When the Ba_{C} defect in cubic diamond (carbon) (charge state -2) is calculated with GGA-PBEsol (remark: from a small supercell, whose images affect the defect strongly), the on-site force constant of Ba (in any direction) is 34.2 eV/Å².